AlMe2Cl adsorbed on Ge(100)-(2×1), with one OH and one H on each dimer, and every OH on the same side of the row, adsorbed without dissociation, 0.78/nm² by r²SCAN+rVV10 (remark: not checked against measurements; counts from the monomer, though the vapour can be largely dimers) → ΔE_ads (negative means binding) -1.92 eV
hexagonal CdS, point defect Hf_Cd by DFT-HSE06 (remark: a further charge may be stable) → highest stable charge state 2 e, lower limit of the stable charge states 0.00 e
zincite (ZnO), point defect Co_Zn, charge 0, spin 3/2, about C3v symmetry, nucleus: Zn with 4 O at 1.97 to 1.98 Å, 3.21 Å from the atom with the most spin, mean of 3 alike by r²SCAN on HSE06 geometries → ⁶⁷Zn quadrupolar coupling constant CQ 2.01 MHz, Voronoi spin population of the atom 0.002 electrons
a-In–Ga–Zn–O with cation ratio In:Ga:Zn = 1:3:2, In atom (bonded to 6 O at 2.05 to 2.46 Å), defect-free quenched configuration #7 by r²SCAN with semicore states (remark: such values missed their lab check, which had only other elements; a learned potential made the glass; the sign means little, as η is near 1) → ¹¹⁵In quadrupolar coupling constant C_Q 315 MHz